Computed values

formula  case  theory  remark  result
amorphous InGaZnO4  O atom (of a hydroxyl; neighbours In at 2.23 Å (which has 5 O), In at 2.31 Å (6 O), In at 2.34 Å (3 O); H at 0.977 Å; 0.98 Å from the defect) at interstitial H (charge -1; as a hydroxyl; nearest metals In at 2.5 Å, In at 2.5 Å, In at 2.6 Å, Zn at 2.9 Å and Ga at 3.1 Å)  HSE06 ΔSCF on r²SCAN geometries  a learned potential made the glass; metals trap two of the electrons, and in HSE06 such forms are almost never as stable as charge +1; includes a lasting rearrangement of the glass; without the cell's charged background, about 0.2 eV higher per unit of positive charge  O 1s core-level shift (CLS) from the mean O binding energy in the pristine film 1.94 eV
amorphous SiO₂ with 4.1 OH groups/nm²  O atom (in a molecule with no bond to the surface; bonded to C; accepting 2 H bonds from O) of intact adsorbed acetone, adsorbate coverage of 0.69 per nm²  PBEsol ΔSCF on r²SCAN+rVV10 geometries  not checked against measurements; one small patch, and a learned potential made the glass; the surface is metastable, as it has a lower form; at best metastable, as a reacted form is lower  core-level O 1s binding-energy shift (relative to O bonded to C in gaseous acetone) 0.72 eV